Simulation summary

hydroxylated α-Al2O3(0001), with 15.3 bridging OH per nm², adsorbed product of the step O-MoF5* + H2O → O-MoF4(OH)* + HF (earlier: MoF6 binds at O-H and loses F as HF), coverage 0.73 per nm² by r2SCAN on r2SCAN+rVV10 geometries (remark: the product may have lower forms) → shift of the vacuum level by the adsorbate (relative to the adsorbate-free surface) 1.12 eV
amorphous SiO2 with 4.1 OH per nm², intact adsorbed AlMe2(OiPr), coverage 0.69 per nm² by r2SCAN on r2SCAN+rVV10 geometries (remark: one small patch, and a learned potential made the glass; the surface is metastable, as it has a lower form; at best metastable, as a reacted form is lower) → shift of the vacuum level by the adsorbate (relative to the adsorbate-free surface) -0.70 eV